| compound | symmetry | theory | lattice parameter a [Å] | c-axis length [Å] | mass density [g cm⁻³] | mean distance to the closest neighbouring atom [Å] | shortest nearest-neighbor distance [Å] |
|---|---|---|---|---|---|---|---|
| CoPd | #187 | DFT-PBEsol | 2.657 | 4.196 | 10.70 | 2.599 | 2.599 |